Hf2N2S [P-3m1]
functional: PBE
V/N: 14.3 Å³/atom

Ga3AlO6 [Cm], +3% biaxial strain in the (001) plane
functional: PBEsol
V/N: 10.7 Å³/atom